Calculated properties

r2SCAN gives a (103)-oriented surface of V3Zn2 (space group I4/mmm) (V termination above Zn, V and Zn) a specific surface energy of 2.20 J/m².
r2SCAN gives the (0001) surface of SmRu2 (space group P63/mmc) (ending in half a plane of Ru over Sm) a specific surface energy of 1.71 J/m².
r²SCAN+U gives a (011)-oriented surface of BaNd2CoO5 (space group Immm) (half a plane of Ba termination above O) a specific surface energy of 1.05 J/m².
r2SCAN gives a (10-11)-oriented surface of Sc2S3 (scandium sesquisulfide) (space group R-3) (half a plane of Sc termination above S and S) a specific surface energy of 0.85 J/m².